At the GGA-PBE level, a SrBiO2I(100) slab in Cmcm (film 5.9 angstroms in thickness) (remark: doubtful: it includes the strain energy of another functional's geometry) shows a surface formation energy of 0.76 J m⁻².
According to GGA-PBEsol, a LaScSb(100) slab in I4/mmm (film 6.7 angstroms in thickness) has a surface formation energy of 1.08 J m⁻².
At the PET-OMat-S (machine-learned potential) level, a (001)-oriented surface of NiWO4 (nickel tungstate) in P2/c (film 4.9 angstroms in thickness) shows a surface formation energy of 1.18 J m⁻².
At the GGA-PBEsol level, an orthorhombic dimolybdenum carbide(001) slab (film 10.4 angstroms in thickness) shows a surface formation energy of 3.57 J m⁻².
According to PET-OMAD-S (machine-learned potential), a Ge3SSeTe(010) slab in Cm (film 4.0 angstroms in thickness) has a surface formation energy of 0.26 J m⁻².
According to revPBE, a body-centered cubic gold(001) slab (film 5.0 angstroms in thickness) (remark: doubtful: it includes the strain energy of another functional's geometry) has a surface formation energy of 0.81 J m⁻². Experiment gives Au (Fm-3m) a mean surface energy of 1.39 J/m² (at the melting point).
According to LDA (VWN), a Ti3Nb2N5(001) slab in Immm (film 22.8 angstroms in thickness) (remark: doubtful: it includes the strain energy of another functional's geometry) has a surface formation energy of 3.04 J m⁻².
At the WC level, a Sc5InN6(100) slab in C2/m (film 6.8 angstroms in thickness) (remark: doubtful: it includes the strain energy of another functional's geometry) shows a surface formation energy of 1.37 J m⁻².
At the GGA-PBE level, the (11-20) surface of alpha-Mg3Bi2 in P-3m1 (4.7 Å film) shows a surface formation energy of 0.38 J m⁻².
At the LDA level, an arsenopyrite-type RuSbTe(001) slab in P2_1/c (film 9.1 angstroms in thickness) (remark: doubtful: it includes the strain energy of another functional's geometry) shows a surface formation energy of 1.06 J m⁻².
At the GGA-PBEsol level, a MgTiNi2Bi2(11-20) slab in R3m (film 4.3 angstroms in thickness) shows a surface formation energy of 1.11 J m⁻².
At the GGA-PBE level, an ordered W0.5Mo0.5N(11-20) slab in P6_3/mmc (film 7.2 angstroms in thickness) shows a surface formation energy of 2.40 J m⁻².
According to PBE+D3, the (11-20) surface of InGaSb2 in P3m1 (9.1 Å film) (remark: doubtful: it includes the strain energy of another functional's geometry) has a surface formation energy of 0.44 J m⁻².
According to PET-OMAD-S (machine-learned potential), a B2 ruthenium aluminide(110) slab in Pm-3m (film 4.2 angstroms in thickness) has a surface formation energy of 2.45 J m⁻².
According to MACE-MPA-0 (machine-learned potential), the (110) surface of YVO4 in I41/amd (5.0 Å film) has a surface formation energy of 0.82 J m⁻².
According to CHGNet 0.3.0 (machine-learned potential), a zircon-type gadolinium vanadate(110) slab (film 5.1 angstroms in thickness) has a surface formation energy of 0.54 J m⁻².
According to GGA-PBEsol, a Ti2NbN3(001) slab in I4/mmm (film 12.8 angstroms in thickness) has a surface formation energy of 1.58 J m⁻².
At the PET-OMAD-S+D3(BJ) (machine-learned potential) level, a SrIn2P2(11-20) slab in P6_3/mmc (film 6.1 angstroms in thickness) shows a surface formation energy of 1.13 J m⁻².
According to GGA-PBEsol, the (110) surface of MoSi2-type FeAl2 in I4/mmm (4.2 Å film) (remark: doubtful) has a surface formation energy of 2.15 J m⁻².
According to MACE-MPA-0 (machine-learned potential), an ordered AlP0.5As0.5(11-20) slab in R-3m (film 5.5 angstroms in thickness) has a surface formation energy of 0.79 J m⁻².
According to GGA-PBE, the (001) surface of rutile GeO2 in P42/mnm (5.8 Å film) has a surface formation energy of 0.93 J m⁻².
According to PBEsol+D3(BJ), a Si3As3N(0001) slab in P6_3/m (film 7.7 angstroms in thickness) (remark: doubtful: it includes the strain energy of another functional's geometry) has a surface formation energy of 0.65 J m⁻².
According to CHGNet 0.3.0 (machine-learned potential), a B2 CoTi(110) slab in Pm-3m (film 8.4 angstroms in thickness) has a surface formation energy of 1.12 J m⁻².
At the MACE-MPA-0 (machine-learned potential) level, an ordered NiGe0.5Si0.5(010) slab in P2_1/m (film 3.4 angstroms in thickness) shows a surface formation energy of 1.26 J m⁻².
According to vdW-DF-C09, a CoAuAgGa(110) slab in P4mm (film 8.2 angstroms in thickness) (remark: doubtful: it includes the strain energy of another functional's geometry) has a surface formation energy of 1.61 J m⁻².
According to GGA-PBEsol, the (001) surface of pyrite-type NiS2 in Pa-3 (8.3 Å film) has a surface formation energy of 0.35 J m⁻².
At the r²SCAN level, a TiGeSi(010) slab in Imm2 (film 3.5 angstroms in thickness) (remark: doubtful: it includes the strain energy of another functional's geometry) shows a surface formation energy of 1.24 J m⁻².
At the LDA level, a BeZnO2(110) slab in I-42d (film 4.5 angstroms in thickness) (remark: doubtful: it includes the strain energy of another functional's geometry) shows a surface formation energy of 1.79 J m⁻².
According to GGA-PBE, a Na3WMo2O6(100) slab in C2/m (film 5.1 angstroms in thickness) has a surface formation energy of 1.53 J m⁻².
According to WC, a rock salt titanium nitride(001) slab in Fm-3m (film 6.3 angstroms in thickness) (remark: doubtful: it includes the strain energy of another functional's geometry) has a surface formation energy of 1.46 J m⁻².
At the LDA level, a RbGaF4(100) slab in I-4m2 (film 11.1 angstroms in thickness) shows a surface formation energy of 0.08 J m⁻².
At the r²SCAN+D3(BJ) level, a Cd2ZnSSe2(100) slab in I-4m2 (film 4.2 angstroms in thickness) shows a surface formation energy of 0.46 J m⁻².